Computed values

| formula | symmetry | system | method | remark | result |
|---|---|---|---|---|---|
| gas-phase formation of Re(HCOO)Cl4 and HCl from ReCl5 and HCOOH by protonolysis | - | - | ωB97X-D3(BJ) | - | Re-Cl distance (reacting bond in the first reactant) 2.29 Å; Re-Cl Mayer bond order (reacting bond in the first reactant) 1.04; Hirshfeld charge on the Re in the first reactant 0.46 e; H-O distance (reacting bond in the second reactant) 0.97 Å; H-O Mayer bond order (reacting bond in the second reactant) 0.95 |
| zinc-blende-type GaN alloyed with Mg and Sn at cation fractions of 8.33% and 8.33%, respectively | - | unstressed, disorder represented by a single Ga40Mg4Sn4N48 quasirandom cell | r2SCAN+rVV10 | - | volume per cation site 23.42 Å³ |
| α-cristobalite SiO2(101) surface with 4.9 single silanol groups per nm² | - | band of the torsion of OH bonded to Hf (mixed with the bend of OH bonded to Hf and Si; one mode per cell) at the reacting site after the step O-HfCl2(OH)* + H2O → O-HfCl(OH)2* + HCl (earlier: HfCl4 binds at O-H and loses Cl as HCl, then H2O replaces the grafted group's Cl with OH, releasing HCl), 1.6 nm² per periodic cell | GGA-PBEsol | not checked against measurements; the product may have lower forms; less sure, as it couples to atoms that were held; rough, from few k-points | infrared intensity (per cell, summed over both in-plane directions) 130 km/mol |
| reaction Ti(CH3NCH2)(N(CH3)2)Cl2* → Ti(N(CH3)2)Cl2* + CH3NCH2* on Si-terminated C49-TiSi2(021) (axes a < c < b) | - | - | rev-vdW-DF2 | this method puts whole depositions too far uphill | reaction energy (each species adsorbed separately) 0.23 eV |
| clean Co(0001) | - | Zn atom (bonded to 3 Co of the surface) of the adsorbed product of the step ZnEt* → Zn* + Et* (earlier: ZnEt2 dissociates at its bond to Et), adsorbed at a surface density of 1.19 × 10¹⁴ per cm² | r2SCAN ΔSCF on r2SCAN+rVV10 geometries | not checked against measurements; the product may have lower forms | core-level Zn 2p3/2 binding-energy shift (relative to Zn bonded to 2 C in gaseous ZnEt2, after adding the adsorbate-free surface's work function) -2.11 eV; initial-state part of the Zn 2p3/2 shift (relative to Zn bonded to 2 C in gaseous ZnEt2, after adding the adsorbate-free surface's work function) 1.05 eV; final-state (screening) part of the Zn 2p3/2 shift (relative to Zn bonded to 2 C in gaseous ZnEt2, after adding the adsorbate-free surface's work function) -3.16 eV |
| cathodic half-reaction [Sn(C6H4O2)(OH)4]²⁻ + 2 H⁺ + 2 e⁻ → [Sn(C6H4O2)(OH)2]²⁻ + 2 H2O in aqueous medium | - | ligand, in any protonation state: catecholate | LC-ωPBE-D3(BJ)/SMD//B3LYP-D4 with no outer waters | the same calculation in ωB97M-V/SMD missed its lab check; the method's mean absolute error on like measurements is 0.44 V | standard reduction potential vs SHE -0.22 V |
| HfSiO4 | I41/amd | Si on Hf's site next to Si on Hf's site, charge +3, spin 3/2, about C1 symmetry, nucleus: Si with 4 O at 1.60 to 1.67 Å, part of the defect, 4.03 Å from the atom with the most spin | HSE | the isotropic part lacks core polarization | principal ²⁹Si hyperfine value (smallest in size) -0.25 MHz; principal ²⁹Si hyperfine value (middle in size) 0.26 MHz; principal ²⁹Si hyperfine value (largest in size) 0.30 MHz |
| dimolybdenum carbide | Pbcn | sulfur diffusing interstitially, S on the C site with that C atom displaced, slowest direction, along [010] | r2SCAN + harmonic transition-state theory | not checked against measurements; the lowest interstitial has a host atom off its site, which may take a high barrier to reach; in the undisturbed crystal it would dissolve less, bind to vacancies more strongly and perhaps move faster; one saddle of the network is mostly a move of host atoms, with an assumed prefactor; most of the impurity would be trapped at vacancies, so a measured diffusivity would be lower; reaching this path from the most stable site may cost more | log10 of the diffusivity in m²/s (100 °C) -40.9; log10 of the diffusivity in m²/s (400 °C) -25.8; log10 of the diffusivity in m²/s (800 °C) -18.8; activation energy of diffusion (Arrhenius slope at 400 °C) 2.51 eV; log10 of the diffusion prefactor D0 in m²/s (400 °C) -7.0 |